Computed values

Formula & Space group & Theory & R2SCAN gap with the coupling [eV] \\
\hline
CuGaSiSe$_4$ & I$\bar{4}$ & r2SCAN + SOC & 1.82 \\
Li$_4$P$_2$O$_7$ & C2/c & r2SCAN + SOC & 6.36 \\